r²SCAN+rVV10 predicts that the reaction P2(g) → P2* (adsorption of a growth species) on clean AlAs(001)-c(4×4)β surface (1.28 nm² cell) (remark: a bond of the slab itself opens) has a shortest bond from the adsorbed P to the surface's As of 2.34 Å.